Crystal	System	Functional	Remark	IR band intensity per simulation cell (electric field along the surface normal) [km/mol]
OH-terminated α-cristobalite SiO<sub>2</sub>(101) with 4.9 single Si-OH groups per nm²	band of the torsion of OH bonded to Si (mixed with the bend of OH bonded to Hf; one mode per cell) at the reacting site after the step O-Hf(C5H5)(OH)2* + H2O → O-Hf(OH)3* + CpH (earlier: HfCp(NMe2)3 binds at O-H and loses NMe2 as HNMe2, then H2O replaces the grafted group's NMe2 with OH, releasing HNMe2 (twice)), slab model with a cell area of 1.6 nm²	PBEsol	not checked against measurements; the product may have lower forms	0.4